Simulation summary

PBE0-D3(BJ)/SMD//B3LYP-D4 gives the aqueous cleavage of the Ga-O bond of Ga(OH)2(H2O)-OSn(OH)3 (a cluster model of an oxide of In, Ga, Zn or Sn, such as IGZO or ITO) by HF2⁻ (3 further explicit waters, etchant at 1 mol/L, a path on which the metal first binds the new group) (remark: this method missed its lab check; the change with temperature is unreliable; the metal has fewer neighbors than in many solids, so may react far more easily than its film; the metal may hold too few waters; ωB97M-V's barriers on metals are below measured ones; forms with a further bridge, which can be much lower, were left out) a log10 of the pseudo-first-order Eyring rate constant per bond in s⁻¹ at 80 °C and 1 mol/L etchant of 10.3.
r2SCAN-D4/SMD//B3LYP-D4 gives the aqueous cleavage of the Ge-H bond of GeH(GeH3)2-H (a cluster model of germanium) by F⁻ (6 further explicit waters, etchant at 1 mol/L, direct path with no adduct) (remark: this method missed its lab check; the change with temperature is unreliable; ωB97M-V's barriers for Ge and SiGe are far above those from measured etch rates) a log10 of the pseudo-first-order Eyring rate constant per bond in s⁻¹ at 80 °C and 1 mol/L etchant of -10.0.
ωB97M-V/C-PCM//B3LYP-D4 gives the aqueous HF + H₃O⁺ etch step on an oxidized Zr nitride surface (cluster Zr(OH)₃-NH₂, Zr-N bond broken) (3 further explicit waters, etchant at 1 mol/L, its parts already together, a path on which the metal first binds the new group) (remark: this method missed its lab check; the change with temperature is unreliable; the metal has fewer neighbors than in many solids, so may react far more easily than its film; the metal may hold too few waters; ωB97M-V's barriers on metals are below measured ones) a log₁₀(k_TST/s⁻¹) per bond (80 °C, [preassociated etchant] = 1 M) of 4.8.
ωB97M-V/C-PCM//B3LYP-D4 gives aqueous Sn-O scission with OH⁻ as the etching species (Sn(OH)₃-OSn(OH)₃ cluster for SnO₂) (1 further explicit water, etchant at 1 mol/L, hydrolysis) (remark: this method missed its lab check; the change with temperature is unreliable; the metal has fewer neighbors than in many solids, so may react far more easily than its film; the metal may hold too few waters; with so few waters the separated reactants lie too high, so the etchant seems too reactive; ωB97M-V's barriers on metals are below measured ones; forms with a further bridge, which can be much lower, were left out) a log10 of the pseudo-first-order Eyring rate constant per bond in s⁻¹ at 80 °C and 1 mol/L etchant of 5.7.
r2SCAN-D4/SMD//B3LYP-D4 gives the aqueous cleavage of the Si-O bond of SiH2(SiH3)-OH (a cluster model of silicon) by HF (3 further explicit waters, etchant at 1 mol/L, associative path) (remark: this method missed its lab check; the change with temperature is unreliable) a log10 of the pseudo-first-order Eyring rate constant per bond in s⁻¹ at 80 °C and 1 mol/L etchant of 4.3.
LC-ωPBE-D3(BJ)/SMD//B3LYP-D4 predicts that F⁻-induced In–O bond scission in the In₂O₃ model cluster In(OH)F(H₂O)-OIn(OH)₂(H₂O) in water (3 further explicit waters, etchant at 1 mol/L, a path on which the metal first binds the new group) (remark: this method missed its lab check; the change with temperature is unreliable; rough, as its top isn't a saddle; the metal has fewer neighbors than in many solids, so may react far more easily than its film; the metal may hold too few waters; ωB97M-V's barriers on metals are below measured ones; forms with a further bridge, which can be much lower, were left out) has a log10 of the pseudo-first-order Eyring rate constant per bond in s⁻¹ at 80 °C and 1 mol/L etchant of 8.0.
PBE0-D3(BJ)/SMD//B3LYP-D4 predicts that aqueous-phase Ge–N bond scission by F⁻ in the model cluster Ge(OH)₃-NH₂ for the oxidised surface of germanium nitride (3 further explicit waters, etchant at 1 mol/L, associative path) (remark: this method missed its lab check; the change with temperature is unreliable) has a log10 of the pseudo-first-order Eyring rate constant per bond in s⁻¹ at 80 °C and 1 mol/L etchant of 5.7.
DLPNO-CCSD(T)/CBS//B3LYP-D4 plus ωB97M-V/SMD solvation predicts that Si–Br bond cleavage in SiH₃-Br by F⁻ in aqueous solution (3 further explicit waters, etchant at 1 mol/L, associative path) (remark: this method missed its lab check; the change with temperature is unreliable; rough, as its top isn't a saddle) has a log10 of the pseudo-first-order Eyring rate constant per bond in s⁻¹ at 80 °C and 1 mol/L etchant of 7.0.